Calculated properties

Compound	Symmetry	Method	Eb (lowest direct exciton) [eV]	Optical gap (lowest bright exciton) [eV]
PS	#15	HSE06+BSE	0.819	2.454